* N,1,1,1-tetramethylgermanamine (200 °C): B3LYP-D3(BJ) saddle energies with OrbMol vibrations in transition-state theory log (base 10) of the selectivity factor for oxide 9.52